Simulation summary

a-InGaZnO4 obtained at a quenching rate of 270 K ps⁻¹, O atom (bonded to 2 In and 2 Ga at 1.85 to 2.48 Å), defect-free quenched configuration #6 by LAK on r2SCAN geometries (remark: such values missed their lab check; a learned potential made the glass) → C_Q (e²qQ/h) of ¹⁷O -1.80 MHz
amorphous 4:1:1 indium-gallium-zinc oxide, O atom (bonded to 2 In and 1 Ga; 2.99 Å from the defect) at interstitial H (charge -1; as H on metal; nearest metals In at 1.8 Å, In at 2.0 Å, In at 2.9 Å, In at 3.0 Å and Ga at 3.0 Å) by LAK on r2SCAN geometries (remark: such values missed their lab check; a learned potential made the glass; usually not the lowest form at this charge) → C_Q (e²qQ/h) of ¹⁷O 5.02 MHz
amorphous In-Ga-Zn oxide (In:Ga:Zn = 3:1:1), O atom (bonded to 3 In and 1 Zn; 3.99 Å from the defect) at interstitial H (charge +1; as a hydroxyl; nearest metals In at 2.6 Å, In at 2.6 Å, In at 2.8 Å, In at 2.9 Å and In at 3.1 Å) by HSE06 on r2SCAN geometries (remark: such values missed their lab check; a learned potential made the glass) → C_Q (e²qQ/h) of ¹⁷O 3.25 MHz
amorphous ternary oxide containing indium and zinc in a mole ratio of 1 to 5, O atom (bonded to 5 Zn; to 1 In and 3 Zn without the defect; 2.54 Å from the defect) at interstitial H (charge -1; as H on metal; nearest metals Zn at 1.7 Å, Zn at 1.9 Å, In at 2.5 Å, Zn at 2.6 Å and Zn at 2.7 Å) by HSE06 on r2SCAN geometries (remark: such values missed their lab check; a learned potential made the glass; usually not the lowest form at this charge; the sign means little, as η is near 1) → C_Q (e²qQ/h) of ¹⁷O -1.06 MHz